Simulation summary

Ba4Ga6O12S in I-43m by SevenNet-l3i5+D3(BJ) (machine-learned potential) → longitudinal speed of sound in a polycrystal 4.696 km/s, transverse speed of sound in a polycrystal 2.092 km/s, elastic Debye temperature 257.9 K
Mn3B in Pnma by SCAN → calculated band gap 0.00 eV
La2Fe2SiGe3 in Cm by r2SCAN+rVV10 (remark: doubtful: it includes the strain energy of another functional's geometry) → formation energy -0.50 eV per atom
D019 Fe3Ga, spins parallel by DFT (r2SCAN) → density of states within about 0.2 eV of the Fermi level 0.558 states/eV per atom, spin polarisation near the Fermi level -31.12 %, largest spin moment on one atom 2.610 μB [expt.: Fe3Ga (Fm-3m): ordered moment = 1.5 μB (for Fe, 298 K, site A)]
Ru4Mo3 in I4/mmm by DFT (r2SCAN) → density 11.03 g/cm³, mean distance to the nearest neighbour 2.587 Å, lattice constant a 3.150 Å, lattice constant c 21.01 Å, mean distance from the Ru site to its 8 nearest neighbours 2.713 Å
ScAu3O6 in P-1 by DFT (r2SCAN) → volume 13.5 Å³ per atom
HgBH5 in C2/c by DFT (r2SCAN) → volume 10.3 Å³ per atom
Co3Ni5Ge4 in P3m1 by DFT-LDA (remark: doubtful: it includes the strain energy of another functional's geometry) → formation energy -0.25 eV per atom
Fr3CsBrCl3 in Amm2 by DFT (PBEsol) → formation energy -1.91 eV per atom
La2Cr3Si in P63/mmc by DFT (PBEsol) → elastic constant C33 162.2 GPa, elastic constant C44 39.77 GPa, Poisson's ratio (Hill average) 0.228, longitudinal speed of sound in a polycrystal 4.027 km/s, transverse speed of sound in a polycrystal 2.390 km/s, elastic Debye temperature 299.3 K
VNbCo6 in P-6m2, on the lattice of VCrCo6 by r2SCAN-L → calculated band gap 0.00 eV
C8H6N2O2Te4 in P-1, +1.5% biaxial strain in the (010) plane by r2SCAN-L → density of states within about 0.4 eV of the Fermi level 0.097 states/eV per atom